Calculated properties

At the r²SCAN level, the Mössbauer hyperfine parameters of 119Sn in Ca5Sn2N6 (C2/m, No. 12) shows an average isomer shift relative to CaSnO3 or SnO2 of 1.06 mm/s.
At the r²SCAN level, the Mössbauer hyperfine parameters of 119Sn in Sc2Zr4Sn3N3 (C2/c, No. 15) shows an average isomer shift relative to CaSnO3 or SnO2 of 2.05 mm/s.